DFT results

With r²SCAN, we obtain for InW3Te3 [P63/m] a bulk modulus of 38 GPa. With r²SCAN, we obtain for PdPt3Pb4 [P63/mmc] a bulk modulus of 105 GPa.